First-principles data

compound; symmetry; system; functional; remark; result
hydroxylated monoclinic ZrO₂ (1̄11) surface with a bridging OH density of 4.5 nm⁻²; -; "reaction O-H* + Ru(EtCp)2 → O-Ru(EtCp)* + EtCpH (Ru(EtCp)2 = bis(ethylcyclopentadienyl)ruthenium) at a full inhibitor layer of (dimethylamino)trimethylsilane (bound by SiMe3(NMe2) + H* → SiC3H9* + C2H7N; 3.0 per nm²), less one molecule per cell,, 1.33 nm² cell, gas at 10 Pa"; transition-state theory on optB88-vdW//r2SCAN+rVV10; "not checked against measurements; with estimated vibrations"; "Arrhenius activation energy of the reaction from the adsorbed state at 250 °C 2.92 eV; common logarithm of the forward reaction rate coefficient (per second, from the adsorbed state) at 250 °C -15.7; log kb (base 10, backward reaction, s⁻¹) at 250 °C 6.8; decadic logarithm of the reaction probability per incident molecule at 250 °C -23.5"
MgO; Fm-3m; recoiling Mg atom, bonded to 6 O, 184-atom cell at 0 K, kicked about 3° off [211], 37° from pointing at a bonded neighbour, on a line that passes 1.1 Å from the O atom 3.5 Å ahead, one trajectory after a recoil of 56.3 eV; DFT-r2SCAN; not checked against measurements; maximum potential energy along the trajectory relative to the perfect crystal 40.68 eV
reactant complex for CH₃C(O)OH + cyclo[OSiH₂OSiH₂OSiH₂OSiH₂] → CH₃C(O)OSiH₂OSiH₂OSiH₂OSiH₂OH in the gas phase; -; "singlet; second reactant: a molecular model of a siloxane ring of four Si; surface modeled: silica"; ωB97X-D3(BJ); -; "entropy relative to the separated reactants at 298 K and 1 bar -170.3 J/(mol K); Hirshfeld partial charge summed over the first reactant's atoms 0.08 e"
MoO₂F⁺ formation from gas-phase MoO₂F₂ (e⁻ + MoO₂F₂ → MoO₂F⁺ + F + 2e⁻); -; -; r2SCAN-D4//ωB97X-D3(BJ); not checked against measurements; thermochemical threshold Eth(0 K) 15.26 eV